Bi2In2Ni3 [C2/m, monoclinic], (001) surface plane, 10.5 Å film / r2SCAN / E_vac − EF 3.90 eV
Ag, (001) surface plane, 18.2 Å film / rev-vdW-DF2 / E_vac − EF 4.55 eV [experiment: work function = 4.64 eV (fcc, single crystal, (001) face)]
GeBi2Te4, neutral Ge vacancy in a sheet, under +1% of biaxial strain in its plane, 28-atom cell / PBEsol (remark: doubtful) / E_vac − EF 5.29 eV
Mn3Ge [Pm-3m, cubic], (111) surface plane, 6.2 Å film / PBEsol / E_vac − EF 4.75 eV
Au2Mn [I4/mmm, tetragonal], (001) surface plane, 17.4 Å film / PBEsol / E_vac − EF 4.95 eV
Ta2AsP [P-6m2], (11-20) surface, 10.0 Å film / AM05 / E_vac − EF 4.00 eV
CrMo3N4 [P-6m2, hexagonal], (11-20) surface plane, 7.0 Å film / r2SCAN (remark: doubtful) / E_vac − EF 4.27 eV
GeSb2SeTe3 [R3m, rhombohedral], isolated sheet, 2 layers / LDA (remark: doubtful) / E_vac − EF 4.38 eV
K [Im-3m, cubic], (110) surface plane, 3.7 Å film / PBE (remark: doubtful: the k-mesh, or the interpolation on it, may be too coarse) / E_vac − EF 2.46 eV [experiment: work function = 2.39 eV (single crystal, (110) face)]
Pd2GeSi [Pmma], (100) surface, 9.8 Å film / PBEsol / E_vac − EF 4.75 eV
WNbS3Se, isolated sheet / LDA / E_vac − EF 6.09 eV
V2CO2 [I-4m2, tetragonal], isolated sheet, 3 layers / PBE+U (remark: doubtful) / E_vac − EF 5.61 eV
pyrite-type NiS2 [Pa-3], (001) surface, 11.0 Å film / r2SCAN / E_vac − EF 4.97 eV
Ca2Au2Pb [P4/mbm], (100) surface, 11.7 Å film / PBE+D3(BJ) / E_vac − EF 2.91 eV
WHfN2 [P-6m2, hexagonal], (11-20) surface plane, 5.9 Å film / PBE / E_vac − EF 3.03 eV
Pt2Al3 [P-3m1], (0001) surface, 10.5 Å film / PBE / E_vac − EF 4.09 eV
Ag2AuTi [P4/mmm, tetragonal], (110) surface plane, 7.1 Å film / PBE / E_vac − EF 4.25 eV
alpha-LaC2, (110) surface plane, 14.0 Å film / PBE / E_vac − EF 2.40 eV
WTaSe4, isolated sheet / PBEsol / E_vac − EF 5.36 eV
CoRuGeSi [P2_1, monoclinic], (100) surface plane, 13.9 Å film / PBE / E_vac − EF 4.43 eV
TiMo [Pm-3m, cubic], (110) surface plane, 4.4 Å film / WC / E_vac − EF 4.08 eV
In2GaAsSb2 [Imm2], (010) surface, 13.3 Å film / PBEsol / E_vac − EF 4.48 eV
NiPtTe2 [P-3m1, trigonal], (10-10) surface plane, 14.5 Å film / PBE / E_vac − EF 4.67 eV
Rh2LiAs [Fm-3m, cubic], (110) surface plane, 8.3 Å film / r²SCAN+rVV10 / E_vac − EF 4.12 eV
RuCoNi [P3m1], (11-20) surface, 5.2 Å film / PBE / E_vac − EF 4.45 eV
SnHfS2Se2 [Pm, monoclinic], isolated sheet, 2 layers / PBE+D3(BJ) (remark: doubtful) / E_vac − EF 5.78 eV
VTiO4 [P-42_1m, tetragonal], (100) surface plane, 9.1 Å film / PW91 (remark: doubtful) / E_vac − EF 5.50 eV
Al2CuAg2 [C2/m, monoclinic], (001) surface plane, 13.9 Å film / PBE+D3(BJ) / E_vac − EF 4.06 eV
IrNi2Au [Pmmm], (110) surface, 8.7 Å film / PBE / E_vac − EF 5.22 eV
ordered Ga0.5Al0.5N, film, in (110) orientation,, about 8 Å thick ({100} on the underlying cubic axes), with Y for the outermost Al / LDA (remark: doubtful) / E_vac − EF 2.05 eV
P, Sn substituting for P in a sheet, 1 in 32 / WC (remark: doubtful) / E_vac − EF 5.70 eV
PdFeMnSi [F-43m, cubic], (110) surface plane, 4.1 Å film / RPBE / E_vac − EF 4.06 eV